Formula; Space group; Case; Functional; Remark; Enthalpy of formation [eV per atom]
ZrGe₂O₆; C222, no. 21; -; GGA-PBEsol; -; -2.1
WSe₃; P6/mmm, no. 191; -; PW91; doubtful: it includes the strain energy of another functional's geometry; 0.1
Cd2Mg3Se3Te2; R3m; -; GGA-PBEsol; -; -0.8
HfSnS₂Se₂; -; sheet; r²SCAN; -; -1.0
GaB₃N₂P₂; Cm, no. 8; -; PBE+D3(BJ); -; -0.2
PNbS₄; Cm, no. 8; -; r2SCAN+D3(BJ); -; -0.6
pyrochlore Cd₂Sb₂O₇; -; -; SevenNet-l3i5 (machine-learned potential); -; -1.4
β-Sn3N4; P63/m; -; SevenNet-0+D3(BJ) (machine-learned potential); -; 0.1
Ag₂Co₇Sn₃; P3m1, no. 156; -; MACE-MPA-0 (machine-learned potential); -; 0.2
LiCdSn; P6₃/mmc, no. 194; -; revPBE+D3(BJ); doubtful: it includes the strain energy of another functional's geometry; -0.2
WTiO₄; Pnc2, no. 30; -; RPBE; -; -2.3
WReS₃Se; P3m1, no. 156; -; vdW-DF; -; -0.5
AuAg2Sb3; Amm2; -; PET-OMat-S (machine-learned potential); -; 0.1
Hf₂GeO₆; I4/mmm, no. 139; -; SevenNet-0 (machine-learned potential); -; -2.7
MnRu4; R-3m; -; revTPSS; -; 0.1
Mn₂Ag₂F₇; Imma, no. 74; -; PBE+U; -; -2.3